First-principles data

a single Os adatom at a B step (with a triangular microfacet) of Os(0001) by r²SCAN+rVV10 (remark: this method missed its lab check on metal adatoms) => adsorption energy at the step's foot, from the free atom (negative if bound) -7.222 eV
amorphous In-Ga-Zn oxide (In:Ga:Zn = 2:1:2), O atom (bonded to 2 In, 1 Ga and 1 Zn; 3.20 Å from the defect) at an O vacancy holding one H (charge -1; as H on metal; the missing O was bonded to 3 In and 1 Zn; nearest metals In at 1.8 Å, In at 2.2 Å, Zn at 2.2 Å, In at 2.3 Å and Zn at 3.7 Å) by r2SCAN (remark: not checked against measurements; a learned potential made the glass; it may ionize in a larger cell; metals trap two of the electrons, and in HSE06 such forms are almost never as stable as charge +1; without the cell's charged background, about 0.2 eV higher per unit of positive charge; with the core hole its sign may differ) => initial-state O 1s binding-energy shift (relative to its element's mean in the defect-free film) -0.27 eV, initial-state O 1s binding-energy shift (relative to the same atom without the defect) 0.20 eV
ferroelectric LiNbO3 [R3c], Sn on Nb's site by r2SCAN => distance from the Sn atom to its nearest neighbour, O (charge +2) 1.99 Å, displacement of the Sn atom from the lattice site (charge +2) 0.24 Å, distance from the Sn atom to its nearest neighbour, O (charge +1) 1.99 Å, displacement of the Sn atom from the lattice site (charge +1) 0.15 Å
Cu located at the Σ5 (001) twist grain boundary of fcc Al, most stable site, solute coverage of 1 atom per 0.80 nm² by r2SCAN => shortest Cu-Al distance from the solute 2.53 Å, Voronoi volume of the Cu solute 14.5 Å³
otherwise H-covered Ge(110), reaction I* + H* → HI(g) (recombinative desorption) at two bonded surface atoms (Ge-I and Sn-H), 1.36 nm² cell by HSE06-D3(BJ)//r²SCAN+rVV10 with a ωB97M-V cluster correction (remark: r2SCAN+rVV10 missed its lab check on barriers) => activation barrier 1.85 eV, reverse barrier (from the adsorbed products) 0.22 eV, overall barrier (largest rise from any state to a later one, desorption included) 2.12 eV
scission of SiH3N(CH3)2* into N(CH3)2* and SiH3* on Si-terminated MoSi2 (112) in its tetragonal form, precovered with 1.8 C6H6 per nm², slab cell with a surface area of 1.65 nm² by harmonic transition-state theory on r²SCAN+rVV10//rev-vdW-DF2 (remark: the same calculation in rev-vdW-DF2 missed its lab check on clean surfaces' barriers; the barrier may be too high, as the path starts above the reactants' lowest state; the surface itself rearranges; any barrier to entering the layer is left out; may be too fast, as any rise to the separated fragments isn't counted) => log10 of the reaction probability per collision from the gas (300 °C, if the layer doesn't block it) -8.2
amorphous In-Ga oxide (In:Ga = 1:2), H atom (of a hydroxyl; nearest O at 0.973 and 1.99 Å; its O has Ga at 1.85 Å (which has 4 O), In at 2.25 Å (4 O)) at interstitial H (charge -1; as a hydroxyl; nearest metals Ga at 2.5 Å, Ga at 2.6 Å, In at 2.7 Å, In at 3.2 Å and Ga at 3.2 Å) by LAK on r²SCAN geometries (remark: such values missed their lab check, which had only other elements; a learned potential made the glass; metals trap two of the electrons, and in HSE06 such forms are almost never as stable as charge +1) => quadrupole coupling C_Q of ²H 0.272 MHz, field-gradient asymmetry η 0.05
non-crystalline In–Ga–Zn oxide with [In]:[Ga]:[Zn] = 1:1:4, Ga atom (bonded to 4 O; 2.74 Å from the defect) at an O vacancy with one H 3.4 Å away (charge -1; as H on metal; the missing O was bonded to 1 Ga and 2 Zn; the metals nearest to the vacant site are Zn at 1.6 Å, Zn at 1.7 Å, Zn at 2.1 Å, Zn at 2.2 Å and Zn at 3.3 Å) by LAK on r²SCAN geometries (remark: such values missed their lab check; a learned potential made the glass; it may ionize in a larger cell; metals trap two of the electrons, and in HSE06 such forms are almost never as stable as charge +1; includes a lasting rearrangement of the glass) => quadrupole coupling C_Q of ⁷¹Ga 8.9 MHz
surface-fluorinated monoclinic HfO2(001) bearing 7.6 bridging fluorine atoms per square nanometer, F atom (in F3Si; bonded to Si; one of 2 alike) of reacted SiF4 (split into F3Si (on Hf and O) and F (on Hf)), adsorbed at a surface density of 0.95 × 10¹⁴ per cm² by r²SCAN ΔSCF on r²SCAN+rVV10 geometries (remark: not checked against measurements; one of several forms of this termination; the surface is metastable, as it has a lower form; other products may be lower) => core-level F 1s binding-energy shift (relative to F bonded to Si in gaseous SiF4) -1.30 eV, initial-state part of the F 1s shift (relative to F bonded to Si in gaseous SiF4) 0.03 eV, final-state (screening) part of the F 1s shift (relative to F bonded to Si in gaseous SiF4) -1.33 eV
interstitial H in amorphous In-Ga-Zn-O with an In:Ga:Zn atomic ratio of 3:1:1, 168-atom supercell, sample 7 by HSE06 + transition-state theory with r²SCAN prefactors (remark: a learned potential made the glass; the activation energy is too high, to judge by measurements) => log10 of the diffusivity's Arrhenius prefactor in cm²/s (charge +1, 100 to 400 °C) -1.0
initially clean NiAl(110) after adsorption of 8.7 O atoms per nm², 0.92 nm² slab cell by r²SCAN+rVV10 (remark: a rebuilt layer, which a real surface needn't reach; from a provisional projection) => mean O-Al ICOHP (added O bonded to 3 Al, with at least one of those over 0.6 Å above it) -5.24 eV, mean O-Al bond order ICOBI (added O bonded to 3 Al, with at least one of those over 0.6 Å above it) 0.50
B1 magnesium oxide, lithium replacing magnesium (Li_Mg), charge +1, spin 1, about Cs symmetry, nucleus: O with 6 Mg at 2.08 to 2.14 Å, 2.96 Å from the atom with the most spin, mean of 2 alike by HSE06 (remark: HSE06, which gave the structure, may spread the hole too far) => isotropic ¹⁷O hyperfine coupling a -0.97 MHz, axial ¹⁷O hyperfine coupling b (A∥ = a + 2b) -2.99 MHz, quadrupole coupling eQVzz/h of ¹⁷O -0.86 MHz, field-gradient asymmetry η 0.43, net spin on the atom (in its Voronoi cell) 0.034 electrons, net s spin on the atom (in its PAW sphere) 0.001 electrons
an As dangling bond (backed by three Ga) near the interface of HfO2 on GaAs(110), 1.2 Å into the GaAs from interface 2, the lower (110) face of GaAs against HfO2, total charge 0, reaction: As• + H2O → As-OH + H by HSE06 (remark: one path at one site in one model; the released atom ends up bonded, not free; an end point may not be fully relaxed; more than one step, with one saddle converged; not checked against measurements) => energy of the transition state relative to the neutral dangling bond alone and H2O in the gas 1.75 eV
TiSi2 [Cmcm], Bi on Ti's site, rich limits set by the pure elements or spontaneous vacancies, ignoring other compounds by RPBE on r²SCAN geometries (remark: not checked against measurements) => solution energy (Ti-rich, Bi from bulk Bi) 6.57 eV, solution energy (Si-rich, Bi from bulk Bi) 5.19 eV
HfZrO4 (HZO) [No. 4], cadmium replacing hafnium (Cd_Hf), alloy with an ordered atomic arrangement by r²SCAN with HSE06 band edges (remark: a charge may not be stable; the host's gap may be too narrow; the carriers probably lie mostly on the host's atoms) => transition level above valence band (0/-1) 0.95 eV, transition level below conduction band (0/-1) 4.76 eV, transition level above valence band (-1/-2) 1.13 eV, transition level below conduction band (-1/-2) 4.58 eV
gas-phase ligand-exchange TS for RhCl3 + In(CH3)3 → Rh(CH3)Cl2 + In(CH3)2Cl, singlet-state reaction by ωB97X-D3(BJ) => magnitude of the imaginary frequency 99 cm-1, Rh-In distance (additional bond between the two reactants) 2.87 Å, Rh-In Mayer bond order (additional bond between the two reactants) 0.12, total Hirshfeld charge on the first reactant's atoms -0.24 e